First-principles data

Crystal; Theory; Formation enthalpy [eV atom⁻¹]
xenotime YPO4; DFT (r2SCAN); -3.30